Computed values

Q: What does DFT (PBE) give for the (10-10) surface of wurtzite BP in P63mc (5.5 Å film)?
A: The valence band maximum below the vacuum level is 5.58 eV.

Q: What does DFT (PBE) give for a neutral Ga-on-Al antisite in Ti2GaAl in Cmmm (32-atom cell, from the pure elements)?
A: The E_form is -0.12 eV.

Task: estimate the DFT (PBEsol) result for monoclinic YLaO3(010) surface in P21/m, No. 11 (5.6 Å slab).
Answer: valence band maximum below the vacuum level 3.87 eV

Task: estimate the MACE-MPA-0 (machine-learned potential) result for hexagonal NbZr2HfN4(11-20) surface in P-6m2, No. 187 (6.2 Å slab).
Answer: γ_surf 2.17 J m-2

Q: What does DFT (PBE) give for substitutional cobalt on the lithium site (CoLi) (3-fold site) in rhombohedral MoZrLi2O6 in R3, No. 146 (1 of 8 replaced)?
A: The total spin magnetic moment of the cell is 2 Bohr magnetons and the maximum site-projected spin moment is 2.290 Bohr magnetons.

Q: What does HSE06@PBE give for a 2D form of orthorhombic MoWSSe3 in Pmn21, No. 31 (thickness of 3 layers)?
A: The calculated band gap E_g is 1.31 eV.

Task: estimate the PET-OMat-S (machine-learned potential) result for a neutral missing carbon atom (VC) in hexagonal AlNbTiC in P-6m2, No. 187 (32-atom supercell, elemental reference states).
Answer: E_form 2.95 eV

Task: estimate the DFT (PBE) result for Sn2GeSi3N8 in C2.
Answer: a-axis length 9.722 Å, unit-cell parameter b 6.924 Å and c-axis length 6.826 Å

Q: What does PET-OMat-S (machine-learned potential) give for a neutral Ga vacancy in GaAlN2 in P3m1 (36-atom cell, from the pure elements)?
A: The E_form is 7.35 eV.

Q: What does HSE06 hybrid DFT give for cubic InAgRbCsBr6 in F-43m, No. 216?
A: The calculated band gap E_g is 1.16 eV.

Task: estimate the PBE+D3(BJ) result for a 2D form of rhombohedral ordered Mo0.25W0.75S2 in R3m, No. 160 (thickness of 2 layers) (remark: doubtful).
Answer: valence band maximum below the vacuum level 5.23 eV

Task: estimate the PBE+D3(BJ) result for the (100) facet of argutite (GeO2) (13.3 Å slab).
Answer: calculated direct band gap 2.052 eV
Experiment gives bulk GeO2 (rutile, P42/mnm) a band gap of 4.68 eV.

Q: What does optB88-vdW give for Au(001) surface (10.2 Å slab)?
A: The γ_surf is 1.12 J m-2.
As measured, Au (Fm-3m) has a mean surface energy of 1.41 J/m² (near melting point).

Task: estimate the DFT (PBE) result for substitutional magnesium on the titanium site (MgTi) in monoclinic NbTiGe4 in C2, No. 5 (1 of 5 replaced).
Answer: density of electronic states g(E) within roughly 0.4 eV on either side of the Fermi level 0.476 states/eV per atom

Q: What does r2SCAN meta-GGA give for a slab cut parallel to the (110) plane of NbYBa2O6 (thickness ≈ 9 Å, Se substituted for the outermost O)?
A: The WF is 4.16 eV.

Task: estimate the DFT (PBE) result for substitutional phosphorus on the carbon site (PC) in hexagonal AlGaCr4C2 in P-6m2, No. 187 (P doping level: 12.5%) (remark: doubtful).
Answer: density of electronic states g(E) within roughly 0.4 eV on either side of the Fermi level 0.850 states/eV per atom, spin polarization near the Fermi level -0.80 %, total spin magnetic moment of the cell 0.252 Bohr magnetons and maximum site-projected spin moment 1.285 Bohr magnetons

Q: What does DFT (PBEsol) give for the (11-20) surface of GeSi3C3Sn in R3m (6.7 Å film)?
A: The valence band maximum below the vacuum level is 4.60 eV.

Task: estimate the DFT (PBE) result for orthorhombic HfGeSn2O8 in Immm, No. 71 (remark: doubtful).
Answer: static relative permittivity 19.5

Task: estimate the r2SCAN meta-GGA result for substitutional antimony on the tin site (SbSn) (site 2 of 2) in monoclinic ordered Sn0.2Si0.3Ge0.5 in Cm, No. 8 (1 of 6 replaced).
Answer: density of electronic states g(E) within roughly 0.4 eV on either side of the Fermi level 0.149 states/eV per atom

Task: estimate the PBE+D3(BJ) result for a 2D form of monoclinic PtSnZr2S8 in C2/m, No. 12 (thickness of 2 layers).
Answer: cleaving energy 0.34 J m-2

Q: What does BLYP give for substitutional germanium on the aluminum site (GeAl) in a sheet of AlCl3 (Ge doping level: 12.5%)?
A: The total spin magnetic moment of the cell is 1 Bohr magnetons and the maximum site-projected spin moment is 0.206 Bohr magnetons.

Q: What does DFT (PBEsol) give for 1T-PdTe2(11-20) surface (10.1 Å slab)?
A: The γ_surf is 0.74 J m-2.

Q: What does PET-OMAD-S+D3(BJ) (machine-learned potential) give for MgCd2Cl6 in P-31m?
A: The average volume per atom is 22.5 Å³ per atom.

Q: What does HSE06@PBE give for a 2D form of rhombohedral BiSbSTe2 in R3m, No. 160 (thickness of 3 layers)?
A: The calculated band gap E_g is 0.59 eV.